r2SCAN run on wurtzite ZnO [P63mc], vanadium (V, which isn't a vacancy) on Zn's site, charge +3, atom: O with 1 V at 1.74 Å and 3 Zn at 2.19 Å, 1.7 Å from the defect finished: ground-state Bader charge of O = -1.11 e, change in O Bader charge relative to the perfect crystal = 0.16 e
r2SCAN run on amorphous InGaO_x (In/Ga = 1/5), In atom (bonded to 5 O; 3.51 Å from the defect) at an O vacancy holding one H (charge -1; as H on metal; the missing O was bonded to 1 In and 3 Ga; nearest metals Ga at 1.5 Å, Ga at 2.1 Å, Ga at 2.1 Å, In at 2.3 Å and In at 3.5 Å) (remark: not checked against measurements; a learned potential made the glass; metals trap two of the electrons, and in HSE06 such forms are almost never as stable as charge +1; without the cell's charged background, about 0.2 eV higher per unit of positive charge; with the core hole its sign may differ) finished: initial-state In 1s core-level shift (CLS) from the mean In binding energy in the defect-free film = 0.37 eV, ΔE_B(In 1s, initial state) with respect to the same site in the defect-free cell = -0.05 eV
harmonic transition-state theory on rev-vdW-DF2 run on CF2C(O)O* → CFC(O)O* + F* on Ru(0001) (remark: this method missed its lab check on barriers) finished: log₁₀ of the forward rate constant k_f (s⁻¹) at 200 °C = 8.5, log₁₀ of the forward rate constant k_f (s⁻¹) at 300 °C = 9.3, log₁₀ of the forward rate constant k_f (s⁻¹) at 400 °C = 9.8, log10 of the backward rate constant in site⁻¹ s⁻¹ at 300 °C and unit coverages = 6.0
PW6B95-D3(BJ)//ωB97X-D3(BJ) run on gas-phase ligand exchange between Nb(CH3)3Cl2 and AlH3 to form NbH(CH3)3Cl and AlH2Cl (remark: not checked against measurements) finished: reaction enthalpy ΔH_r (298 K) = 5.0 kJ/mol
LDA run on polar orthorhombic (Pca21) ZrO2 with Ce on 6.25% of the cation sites, (001) film at +3% biaxial strain, one quasi-random Zr30Ce2O64 cell, single domain, axis 1 the long one and 3 along the polarization as counted from fluorite (remark: not checked against measurements) finished: piezoelectric coefficient e33 = -2.70 C/m2, piezoelectric coefficient e31 = -2.91 C/m2, piezoelectric coefficient e32 = -2.21 C/m2, piezoelectric coefficient e15 = -0.55 C/m2, piezoelectric coefficient e24 = 0.52 C/m2
HSE06 ΔSCF on r2SCAN+rVV10 geometries run on dehydrated a-SiO2 (strained, exposed Si sites, 1.4 free OH nm⁻²), O atom (bonded to H and P; accepting an H bond from O, donating an H bond to O; one of 2 alike) of intact adsorbed BuPO3H2, coverage 0.69 per nm² (remark: its lab check passed, but had no case like this; one small patch, and a learned potential made the glass; the surface is metastable, as it has a lower form; at best metastable, as a reacted form is lower) finished: E_B(O 1s) (adsorbate-free surface E_vac = 0, calibrated to one experimental line) = 539.50 eV, O 1s BE shift from the substrate signal = 1.34 eV
B2GP-PLYP-D3(BJ)//ωB97X-D3(BJ) run on gaseous ReOCl, name: chlorooxorhenium (remark: not checked against measurements; spin-contaminated) finished: vertical electron affinity (VEA) = 1.75 eV
optB88-vdW//rev-vdW-DF2 run on conversion of adsorbed CH3NC(CH3)O and adsorbed oxygen into adsorbed CH3C(O)NCH2 and adsorbed OH on Rh(111) (remark: not checked against measurements) finished: surface reaction energy ΔE, each adsorbate in its own cell = 0.19 eV
LAK + Landauer transport run on silver on the Si sublattice at the Σ11 (113)[1-10] symmetric tilt grain boundary in fluorite CoSi2, 2.13 solute atoms per nm² (remark: the same calculation in r2SCAN missed its lab check on pure metals' clean boundaries; may not be converged) finished: added area-specific resistance vs. the undoped boundary = -0.15 fΩ m², resistance-area product = 1.91 fΩ m², mean electron reflectivity = 60.4 %, Landauer G/A = 0.3154 ×10¹⁵ S/m²
transition-state theory on r2SCAN+rVV10 run on amorphous Al2O3 surface with an OH density of 7.2 nm⁻², reaction O-H* + MoCl5 → O-MoCl4* + HCl at a full inhibitor layer of iodoethane (bound by EtI + H* → C2H5* + HI; 4.5 per nm²), 1.11 nm² cell, gas at 10 Pa (remark: not checked against measurements; from a constrained structure, not a true saddle; one patch of a glass that a learned potential made; the slab has a lower form; with estimated vibrations) finished: Arrhenius E_a of the reaction from the adsorbed state at 400 °C = 1.60 eV, log10 of the prefactor of the reaction from the adsorbed state in s⁻¹ at 400 °C = 13.2, log10(k/s⁻¹) from the adsorbed state at 400 °C = 1.2, log10 of the reaction probability at 400 °C = -9.2
r2SCAN run on interstitial O at the coincidence interface of Al-terminated θ-CuAl2(001) with Ti(0001), most stable site, one solute atom per 1.08 nm², matched at 3:15 surface cells, rotated by 15°, Ti strained by 0.1% and -3.6% (remark: an idealized interface, with no sites tried inside the Ti; the partner has distorted; the host has moments that may be an artifact; the interface was relaxed in a higher electronic state) finished: shortest O-Ti distance from the solute = 1.99 Å, Voronoi atomic volume of segregated O = 10.2 Å³
r2SCAN-D4//ωB97X-D3(BJ) run on OH⁺ + ReO2 + 2e⁻ fragmentation channel of gas-phase ReO2(OH) under electron impact (remark: not checked against measurements) finished: thermochemical onset at 0 K = 18.17 eV